First-principles data

Compound & System & Functional & Remark & Electron affinity χ [eV] \\
\hline
Pd$_2$PtTe$_3$Se$_3$ & free-standing 2D crystal & DFT-PBEsol & doubtful & 4.1 \\